Computed values

PBEsol gives PtNiCu3 (space group P3m1) (on the lattice of PtNiAl3) a Drude plasma energy (mean over directions) of 3.591 eV, a Drude plasma energy (in the basal plane) of 3.002 eV, a Drude plasma energy (along c) of 4.545 eV, a resistivity times mean free path, ρλ (mean over directions) of 13.95 10⁻¹⁶ Ω m², a resistivity times mean free path, ρλ (in the basal plane) of 15.40 10⁻¹⁶ Ω m² and a resistivity times mean free path, ρλ (along c) of 11.74 10⁻¹⁶ Ω m².